DFT results

- SnSi2Ge3 in P3m1, In substituting for Sn, 1 in 4: r2SCAN (remark: doubtful) substitution energy 0.1 eV
- ScInAl2O6 in P-3m1, Cl incorporated on the O sublattice (Cl_O) (site 2 of 3), substitution level 1/24: BLYP substitution energy 5.2 eV
- GaAlAs2 in P3m1, Pb substituting for Ga (site 2 of 3), 1 in 9: PBEsol substitution energy 1.5 eV
- GaAlNP in R3m, Sn incorporated on the Ga sublattice (Sn_Ga), substitution level 1/7: PBE+D3(BJ) (remark: doubtful: it includes the strain energy of another functional's geometry) substitution energy 0.8 eV
- TaNbN in P31m, C substituting for N (site 1 of 2), 1 in 9: r2SCAN substitution energy 1.0 eV
- Cd3Zn3S5Te in P3m1, Al incorporated on the Zn sublattice (Al_Zn) (site 1 of 3), substitution level 1/9: PBE (remark: doubtful) substitution energy 0.4 eV
- B1 AgCl, Au incorporated on the Ag sublattice (Au_Ag), substitution level 1/16: PBEsol+D3(BJ) (remark: doubtful: it includes the strain energy of another functional's geometry) substitution energy 1.5 eV
- ScGa2AlO6 in R3, Cd incorporated on the Ga sublattice (Cd_Ga) (site 2 of 2), substitution level 1/8: r2SCAN (remark: doubtful: it includes the strain energy of another functional's geometry) substitution energy 4.5 eV
- VMoN2 in P6_3/mmc, Co incorporated on the vanadium sublattice (Co_V), substitution level 1/8: PBE substitution energy 3.9 eV
- PtSnS in P2_13, Te incorporated on the S sublattice (Te_S), substitution level 1/8: PBEsol substitution energy 0.9 eV
- InGa2AsSb2 in I-4m2, Sn incorporated on the In sublattice (Sn_In), substitution level 1/5: PBE (remark: doubtful: it includes the strain energy of another functional's geometry) substitution energy 0.2 eV
- AlPS4 in P222, F incorporated on the S sublattice (F_S) (site 2 of 2), substitution level 1/16: PBE+D3(BJ) substitution energy -2.0 eV
- rock salt TiC, B incorporated on the C sublattice (B_C), substitution level 1/27: PBE (remark: doubtful) substitution energy 1.1 eV
- Pt2GeSi in Pmc2_1, In incorporated on the Ge sublattice (In_Ge), substitution level 1/8: r2SCAN+SOC (remark: doubtful: it includes the strain energy of another functional's geometry) substitution energy -0.2 eV
- Ga2Al3As4Sb in Cm, Zn incorporated on the Ga sublattice (Zn_Ga) (site 1 of 2), substitution level 1/6: PBE (remark: doubtful) substitution energy 0.5 eV
- SnSSe in P3m1, Bi substituting for Se, under -1.2% of biaxial strain in the (0001) plane, 1 in 9: PET-OMat-S+D3(BJ) (machine-learned potential) substitution energy 1.6 eV